- single Ru atom adsorbed at the B step edge (triangular microfacet) of Au(111): transition-state theory on RPBE with r²SCAN+rVV10's prefactor (remark: the same calculation in r2SCAN+rVV10 missed its lab check on barriers; a lower site may have been missed; the adatom is metastable, as it's lower once it enters or rearranges the surface; the prefactor is assumed, and may be tenfold off; only a scale, as the barrier is under 3 kT) exchange rate per path for step descent at 25 °C 1.6e+12 s⁻¹, exchange rate per path for step descent at 100 °C 1.7e+12 s⁻¹, exchange rate per path for step descent at 250 °C 1.9e+12 s⁻¹, exchange rate per path for step descent at 400 °C 1.9e+12 s⁻¹
- single Zn atom adsorbed at the B step edge (triangular microfacet) of Ag(111): transition-state theory on PBEsol with r²SCAN+rVV10's prefactor (remark: the same calculation in r2SCAN+rVV10 missed its lab check on barriers; the prefactor is assumed, and may be tenfold off; only a scale, as the barrier is under 3 kT) exchange rate per path for step descent at 400 °C 1.6e+11 s⁻¹
- isolated Cr adatom at the A-type step (square microfacet) of Cu(111): transition-state theory on RPBE with r²SCAN+rVV10's prefactor (remark: the same calculation in r2SCAN+rVV10 missed its lab check on barriers; the prefactor is assumed, and may be tenfold off) exchange rate per path for step descent at 25 °C 180000 s⁻¹, exchange rate per path for step descent at 100 °C 4.2e+06 s⁻¹, exchange rate per path for step descent at 250 °C 1.6e+08 s⁻¹, exchange rate per path for step descent at 400 °C 1.2e+09 s⁻¹
- single Ta adatom at a close-packed step of Pt(100): transition-state theory on r²SCAN+rVV10 (remark: this method missed its lab check on barriers; the adatom is metastable, as it's lower once it enters or rearranges the surface; the program warned about an electronic state; the prefactor is assumed, and may be tenfold off) exchange rate per path for step descent at 25 °C 2.8e+09 s⁻¹, exchange rate per path for step descent at 100 °C 1.1e+10 s⁻¹, exchange rate per path for step descent at 250 °C 5.4e+10 s⁻¹, exchange rate per path for step descent at 400 °C 1.3e+11 s⁻¹
- single Sn adatom at a close-packed step of V(110): transition-state theory on r²SCAN+rVV10 with PBEsol's prefactor (remark: this method missed its lab check on barriers; the search for paths was incomplete; the program warned about an electronic state; the prefactor is assumed, and may be tenfold off) exchange rate per path for step descent at 25 °C 2.2e+09 s⁻¹, exchange rate per path for step descent at 100 °C 7.4e+09 s⁻¹, exchange rate per path for step descent at 250 °C 3e+10 s⁻¹
- single Al atom adsorbed at the B step edge (triangular microfacet) of Pd(111): transition-state theory on PBEsol (remark: the same calculation in r2SCAN+rVV10 missed its lab check on barriers; the adatom is metastable, as it's lower once it enters or rearranges the surface; the program warned about an electronic state; the prefactor is assumed, and may be tenfold off; only a scale, as the barrier is under 3 kT) exchange rate per path for step descent at 250 °C 3.3e+11 s⁻¹, exchange rate per path for step descent at 400 °C 5.8e+11 s⁻¹
- single Nb adatom at a close-packed step of Rh(100): transition-state theory on r²SCAN+rVV10 with PBEsol's prefactor (remark: this method missed its lab check on barriers; the program warned about an electronic state; the slab's magnetism may be an artefact; the prefactor is assumed, and may be tenfold off) exchange rate per path for step descent at 25 °C 7.1 s⁻¹, exchange rate per path for step descent at 100 °C 1500 s⁻¹, exchange rate per path for step descent at 250 °C 650000 s⁻¹, exchange rate per path for step descent at 400 °C 1.9e+07 s⁻¹
- isolated Pt adatom at the A-type step (square microfacet) of Ti(0001): transition-state theory on PBEsol (remark: the same calculation in r2SCAN+rVV10 missed its lab check on barriers; a lower route may have been missed; the program warned about an electronic state; the prefactor is assumed, and may be tenfold off) exchange rate per path for step descent at 25 °C 79000 s⁻¹, exchange rate per path for step descent at 100 °C 2.4e+06 s⁻¹, exchange rate per path for step descent at 250 °C 1.2e+08 s⁻¹, exchange rate per path for step descent at 400 °C 1.1e+09 s⁻¹
- single Cu adatom at a close-packed step of Ni(100): transition-state theory on RPBE (remark: the same calculation in r2SCAN+rVV10 missed its lab check on barriers; the prefactor is assumed, and may be tenfold off) exchange rate per path for step descent at 25 °C 0.00045 s⁻¹, exchange rate per path for step descent at 100 °C 0.69 s⁻¹, exchange rate per path for step descent at 250 °C 2900 s⁻¹, exchange rate per path for step descent at 400 °C 300000 s⁻¹
- isolated Nb adatom at the A-type step (square microfacet) of Ir(111): transition-state theory on PBEsol with r²SCAN+rVV10's prefactor (remark: the same calculation in r2SCAN+rVV10 missed its lab check on barriers; the prefactor is assumed, and may be tenfold off) exchange rate per path for step descent at 25 °C 2.8 s⁻¹, exchange rate per path for step descent at 100 °C 740 s⁻¹, exchange rate per path for step descent at 250 °C 430000 s⁻¹, exchange rate per path for step descent at 400 °C 1.5e+07 s⁻¹
- single In adatom at a close-packed step of Ta(110): transition-state theory on RPBE with PBEsol's prefactor (remark: the same calculation in r2SCAN+rVV10 missed its lab check on barriers; the prefactor is assumed, and may be tenfold off) exchange rate per path for step descent at 25 °C 0.049 s⁻¹, exchange rate per path for step descent at 100 °C 25 s⁻¹, exchange rate per path for step descent at 250 °C 29000 s⁻¹, exchange rate per path for step descent at 400 °C 1.5e+06 s⁻¹
- single Al adatom at an Ag-substituted B-type step of Al(111), with every second edge atom replaced by Ag: transition-state theory on RPBE with r²SCAN+rVV10's prefactor (remark: the same calculation in r2SCAN+rVV10 missed its lab check on barriers; the adatom is metastable, as it's lower once it enters or rearranges the surface; the added element's arrangement is assumed; the prefactor is assumed, and may be tenfold off; only a scale, as the barrier is under 3 kT) exchange rate per path for step descent at 250 °C 1.6e+11 s⁻¹, exchange rate per path for step descent at 400 °C 2.9e+11 s⁻¹
- single Ti atom adsorbed at the B step edge (triangular microfacet) of Os(0001): transition-state theory on PBEsol with r²SCAN+rVV10's prefactor (remark: the same calculation in r2SCAN+rVV10 missed its lab check on barriers; the prefactor is assumed, and may be tenfold off) exchange rate per path for step descent at 25 °C 1.6e-11 s⁻¹, exchange rate per path for step descent at 100 °C 7.9e-07 s⁻¹, exchange rate per path for step descent at 250 °C 0.18 s⁻¹, exchange rate per path for step descent at 400 °C 160 s⁻¹
- single Ta atom adsorbed at the B step edge (triangular microfacet) of Hf(0001): transition-state theory on r²SCAN+rVV10 with PBEsol's prefactor (remark: this method missed its lab check on barriers; the adatom is metastable, as it's lower once it enters or rearranges the surface; the slab's magnetism may be an artefact; the prefactor is assumed, and may be tenfold off; only a scale, as the barrier is under 3 kT) exchange rate per path for step descent at 400 °C 1e+11 s⁻¹